Computed values

Formula	Space group	Case	Functional	E$_C$ − E$_D$ [eV]	Acceptor ionization energy [eV]	Ionisation energy of the defect's deepest level with respect to the closer band edge [eV]
Sr$_2$Al$_2$O$_5$	Ima2, #46	C$_{\mathrm{i}}$	r2SCAN, against HSE06's band edges	1.85	3.03	2.26